Simulation summary

At the r²SCAN level, La3ScGe3(11-20) in P-6m2 (11.7 Å film) shows a surface energy of 1.02 J/m^2.

At the PBE level, AgCuBr2(11-20) in R3m (8.4 Å film) shows an average nearest-neighbor distance of 2.480 Å, an extent of the slab's atomic coordinates along the surface normal of 7.081 Å and a smallest interatomic separation of 2.396 Å.

Measurements on NaCrSe2 (R-3m) find a = 3.71, c = 20.29 Å (F5_1 type). According to PBEsol, NaCrSe2 in R-3m has a cell length a of 3.717 Å and a unit cell dimension c of 20.21 Å.

According to PBE, cotunnite-type BaCl2(0 1 0) (9.4 Å film) has a surface energy of 0.22 J/m^2.

At the optB88-vdW level, a nanosheet of NbSe2 in R-3m (2 layers) shows a cleaving energy of 0.43 J/m^2.

At the PBEsol level, a (001) slab of AlN (about 10 Å thick, with B for the outermost Al) shows an average nearest-neighbor distance of 1.784 Å, a separation of the outermost nuclei along the surface normal of 7.752 Å and a substituent–host nearest-neighbor distance in the film of 1.597 Å.

At the SevenNet-0 (machine-learned potential) level, MgSiO3(0 0 1) in C2/m (11.0 Å film) shows a surface energy of 1.44 J/m^2.

According to HSE06@PBE, a neutral In-on-Ga antisite in InGaAlN3 in P3m1 (under -1.5% of biaxial strain in the (0001) plane (on the ordered crystal's own axes), 24-atom cell) has a calculated maximum gap around the Fermi energy of 1.786 eV and a calculated E_LUMO − E_HOMO of 1.786 eV.